First-principles data

With r2SCAN, we obtain for the (11-21) surface of AlGeP (P3m1) (remark: may be polar) a surface energy of 1.16 J/m2. Calculations on the (001) surface of LiGa2SbTe2 (I-4m2) with r2SCAN+rVV10 (remark: may be polar) yield a surface energy of 0.71 J/m2. With r2SCAN, we obtain for CuMn3Ni2(11-20) (P-3m1, No. 164) a surface energy of 1.78 J/m2. With r2SCAN+rVV10, we obtain for the (11-20) surface of Ge2TeO6 (P-31m) a surface energy of 0.94 J/m2.